Calculated properties

When He in an interstitial position (He_{i}) in tetragonal Ti2N (space group P42/mnm, no. 136) (another low-energy site, He with 4 Ti and 4 N neighbors, 1.93 Å from the nearest ideal Ti lattice position) is calculated with r²SCAN, the smallest ħω of the three localized He modes in a rigid host lattice is 40 meV, the He LVM energy (middle of 3 modes, fixed host) is 40 meV and the highest He vibrational frequency ħω in the rigid-lattice approximation is 41 meV.
We ran r²SCAN on interstitial He in VSi2 (space group P6222) (another low site, He next to 2 V and 2 Si, 1.50 Å from the nearest ideal Si site) and found that its smallest ħω of the three localized He modes in a rigid host lattice is 59 meV, its He LVM energy (middle of 3 modes, fixed host) is 67 meV and its highest He vibrational frequency ħω in the rigid-lattice approximation is 97 meV.